{"compound": "PaHCl2", "space_group": "R3m", "method": "r²SCAN+rVV10", "calculated energy gap E_g in the insulating spin channel [eV]": 5.13}
{"compound": "Mo0.75Zr0.25Se2", "space_group": "#160", "system": "random solid solution", "method": "r²SCAN+rVV10", "site-averaged size of the atomic-sphere spin moment on molybdenum [μB]": 0.13}
{"compound": "La2MoO6(101) slab", "space_group": "#142", "system": "outermost layer O, subsurface a half-occupied layer of O, La and Mo, from the bulk band edges", "method": "r2SCAN", "E_vac − E_VBM [eV]": 6.30}
{"compound": "ordered ZnTe0.8S0.2", "space_group": "#44", "system": "vacant Zn site, Wyckoff position 2a at (0, 0, 0), chemical potentials most favourable to the defect", "method": "r²SCAN+rVV10 with HSE06 band edges", "remark": "further charges may be stable", "formation energy (E_F = E_g/2) [eV]": 0.23}
{"compound": "PrOs4B4(110) slab", "space_group": "#86", "system": "outermost layer B, subsurface Os", "method": "r2SCAN", "E_vac − E_F [eV]": 5.23}
{"compound": "CaSi(BO3)2", "space_group": "#148", "system": "P substituting for Si", "method": "HSE06", "ε(1+/1-) − E_v [eV]": 5.39, "E_c − ε(1+/1-) [eV]": 2.46}
{"compound": "C6H6CuN5", "space_group": "Pmmn", "system": "(010) surface, ending in 2 H (out of NH2) over C, H, C, N (out of NH2), CuC2N3, NH2, C, C, H, H, C, C and NH2, from the bulk band edges", "method": "r²SCAN+rVV10", "electron affinity (EA) [eV]": -0.08}
{"compound": "ordered Hf0.5Zr0.5O2", "space_group": "#7", "system": "pair made of Mg substituting for Hf and Y substituting for Hf, ordered mixed crystal", "method": "r2SCAN", "remark": "Mg_Hf–Y_Hf can rearrange into a lower defect", "metastable ε(1-/2-) − E_v [eV]": 0.89}